Computed values

Q: What does PBEsol (partly with r2SCAN force constants) + T-matrix and Boltzmann transport give for a substitutional Br impurity at the C site in 3C-SiC in F-43m (charge state +1, free-carrier scattering neglected) (remark: the same calculation in r2SCAN missed its lab check on dopants that give free carriers; the defect's scattering is probably a little low; may not be converged in the phonon mesh; from a small supercell, whose images affect the defect strongly)?
A: The number density of defects degrading the 300 K lattice thermal conductivity by 10% is 1.6e+18 cm^-3 and the number density of defects degrading the 300 K lattice thermal conductivity by 50% is 4.5e+19 cm^-3.